perovskite-type CaTiO3 in which barium replaces 2 of the calcium atoms and zirconium replaces 2 of the titanium atoms in 8 formula units (monoclinic Cc, single special quasirandom structure at zero stress, pseudocubic axes a ≤ b ≤ c) was studied in r²SCAN+rVV10 (remark: not checked against measurements), where its a-axis length equals 3.903 Å, its unit cell parameter b equals 3.903 Å, its c-axis length equals 3.973 Å and its unit-cell volume per formula unit (V/Z) equals 60.51 Å^3.
zinc-blende-type ZnS alloyed with Mg at a cation fraction of 4.17% (zero external stress, random alloy modelled by one Zn46Mg2S48 SQS) was studied in r2SCAN (remark: not checked against measurements), where its cell length a equals 5.401 Å.